Computed values

CH₂CHO* on Pt(111) by rev-vdW-DF2 -> smallest bond length between C of the adsorbate and Pt of the surface 2.05 Å, smallest bond length between O of the adsorbate and Pt of the surface 2.18 Å, r(C–H) within the adsorbate 1.11 Å, d(C–C) in the adsorbate 1.47 Å, r(C–O) within the adsorbate 1.24 Å